Simulation summary

* Ga₃ScAl₂N₆ in P31m, neutral Sc-on-Al antisite, 36-atom supercell: PBE average nearest-neighbor outward relaxation at the defect site 0.150 angstrom, maximum host-atom displacement 0.161 angstrom
* InGa₂As₃ in P3m1, neutral Ga-site vacancy (site 1 of 4), 36-atom supercell: r2SCAN average nearest-neighbor outward relaxation at the defect site -0.095 angstrom, maximum host-atom displacement 0.114 angstrom
* CdZnSn2O6 in R3, neutral Cd vacancy, 40-atom cell: PBEsol average nearest-neighbor outward relaxation at the defect site 0.057 angstrom, maximum host-atom displacement 0.205 angstrom
* CuAu-ordered In₀.₅Al₀.₅As, neutral Al-site vacancy, 32-atom supercell: PBEsol average nearest-neighbor outward relaxation at the defect site -0.276 angstrom, maximum host-atom displacement 0.300 angstrom
* InGaAlAs3 in Pmm2, neutral Ga-on-In antisite (site 2 of 2), 24-atom cell: LDA average nearest-neighbor outward relaxation at the defect site -0.123 angstrom, maximum host-atom displacement 0.129 angstrom
* BaI₂ in P31m, neutral I-site vacancy (4-fold site), 27-atom supercell: PBE average nearest-neighbor outward relaxation at the defect site -0.174 angstrom, maximum host-atom displacement 0.295 angstrom
* TaMoS₄ in P3̄m1, neutral S-site vacancy (site 2 of 4), 36-atom supercell: PBE+D3(BJ) average nearest-neighbor outward relaxation at the defect site 0.174 angstrom, maximum host-atom displacement 0.352 angstrom
* TiGeCSi in P3m1, neutral C-site vacancy, 36-atom supercell: PBEsol average nearest-neighbor outward relaxation at the defect site 0.012 angstrom, maximum host-atom displacement 0.305 angstrom